Calculations on Al on Si's site next to interstitial Cu in α-quartz SiO2 (space group P3221) (charge +1, spin 1/2, about C1 symmetry, nucleus: Cu with 3 O at 1.86 to 1.99 Å, part of the defect and with the most spin) with PBEsol on HSE06 geometries (remark: not checked against measurements) yield a ⁶³Cu quadrupole coupling constant C_Q of 52.5 MHz.